Simulation summary

At the r2SCAN level, cubic La3Ga5O12 (Ia-3d, cubic) shows a mean electronic permittivity of 3.99.
At the r²SCAN+rVV10 and r²SCAN level, hexagonal CdSe shows a mean electronic permittivity of 6.36. Experimentally, it has an electronic permittivity of 6.2.